Simulation summary

LuBiO3 in R-3 (at 2 GPa) was studied in DFT (PBEsol), where its lowest Γ-point phonon frequency excluding acoustic modes (imaginary reported as negative) equals 102.1 1/cm, its average high-frequency dielectric constant equals 5.697, its directionally averaged long-wavelength refractive index equals 2.387 and its refractive index difference ne − no equals -0.054.